Calculated properties

r²SCAN+U predicts that wolframite-type zinc molybdate has a bulk elastic modulus of 150 GPa. DFT-r2SCAN gives SrIn$_{2}$As$_{2}$ in R$\bar{3}$m, no. 166 a bulk elastic modulus of 50 GPa. DFT-r2SCAN predicts that Y$_{4}$CoGe$_{8}$ in Cm, no. 8 has a bulk elastic modulus of 83 GPa. DFT-r2SCAN gives NbPSe in Immm, no. 71 a bulk elastic modulus of 133 GPa. r²SCAN+rVV10 predicts that Sr$_{3}$Se$_{2}$S in Cc, no. 9 has a bulk elastic modulus of 32 GPa. DFT-r2SCAN predicts that YNi5 in P6/mmm has a bulk elastic modulus of 164 GPa. DFT-r2SCAN predicts that L21 Co$_{2}$MnAl has a bulk elastic modulus of 197 GPa. DFT-r2SCAN gives Cr$_{3}$B$_{2}$ in P4/mbm, no. 127 a bulk elastic modulus of 245 GPa. r²SCAN+rVV10 gives Sc$_{4}$AsTe$_{3}$ in Cmmm, no. 65 a bulk elastic modulus of 73 GPa. DFT-r2SCAN gives Sc$_{2}$BeSi$_{3}$ in P6/mmm, no. 191 a bulk elastic modulus of 107 GPa. r²SCAN+rVV10 gives La$_{3}$Al$_{2}$Sn$_{2}$ in Immm, no. 71 a bulk elastic modulus of 62 GPa. DFT-r2SCAN predicts that GdZrCo4B4 in P4/mmm has a bulk elastic modulus of 184 GPa. DFT-r2SCAN gives TbFe3B2 in P6/mmm a bulk elastic modulus of 152 GPa. DFT-r2SCAN predicts that LiRhS$_{2}$ in R$\bar{3}$m, no. 166 has a bulk elastic modulus of 74 GPa. r²SCAN+rVV10 gives Sc$_{4}$Se$_{3}$S$_{2}$ in C2/m, no. 12 a bulk elastic modulus of 69 GPa. DFT-r2SCAN predicts that TbPdAl in P-62m has a bulk elastic modulus of 101 GPa. DFT-r2SCAN gives Y$_{3}$Ge$_{3}$Si$_{2}$ in P$\bar{6}$2m, no. 189 a bulk elastic modulus of 80 GPa. DFT-r2SCAN predicts that ThRh$_{4}$Zn$_{3}$ in R$\bar{3}$m, no. 166 has a bulk elastic modulus of 155 GPa. r²SCAN+rVV10 predicts that MgBeS$_{2}$ in I$\bar{4}$2d, no. 122 has a bulk elastic modulus of 77 GPa. DFT-r2SCAN predicts that Ag2MgSiTe4 in I-42m has a bulk elastic modulus of 44 GPa. DFT-r2SCAN predicts that CaNiBN in P4/nmm, no. 129 has a bulk elastic modulus of 139 GPa. DFT-r2SCAN gives Ti3In2N in P4132 a bulk elastic modulus of 147 GPa. DFT-r2SCAN gives Ca2Sn3O8 in P63mc a bulk elastic modulus of 115 GPa. r²SCAN+U gives Li$_{4}$Fe$_{3}$Ti$_{3}$Sn$_{2}$O$_{16}$ in Cm, no. 8 a bulk elastic modulus of 149 GPa.